Simulation summary

1. Li2YGaTe4 in I-4: PBEsol lowest zone-centre optic mode frequency (negative when imaginary) 34.63 cm⁻¹, ε∞ (isotropic average) 6.484, n_avg (long-wavelength limit, mean over directions) 2.546, birefringence Δn (ne − no) 0.079
2. Sr2In2O2Te3 in C2/m, on the lattice of Sr2Bi2O2Te3: r2SCAN mean nearest-neighbour (NN) spacing 2.485 Å, d_avg (In site to first-shell neighbours) 2.103 Å
3. LaSc2Mg3 in P4/mmm: PBEsol (remark: without LO-TO splitting) highest Γ-point phonon frequency 265 cm⁻¹
4. SiP in R-3m, -2% biaxial strain in the (0001) plane: r²SCAN+D3(BJ) strain energy 11.47 meV/atom, direction-averaged in-plane stress σip (positive for tension) -4.650 GPa